Formula & Symmetry & Method & Remark & Energy of mixing ΔE_mix (reference states: SiO₂ and GeO₂, both in space group Ibam) [meV atom⁻¹] \\
\hline
SiGe₅O₁₂ & No. 8 & MACE-MPA-0 (machine-learned potential) & doubtful: the cell and its end members may not have kept one structure & 4.164 \\